{"compound": "orthorhombic Ca3Ga8", "space_group": "Immm, orthorhombic", "method": "r²SCAN", "unscreened plasma energy of free electrons [eV]": 4.33, "least unscreened plasma energy over polarisations [eV]": 1.73, "lowest plasmon [eV]": 13.30, "sunlight absorbed by an opaque piece [%]": 43, "daylight through a 10 nm film [%]": 18, "width of hyperbolic range [eV]": 0.12}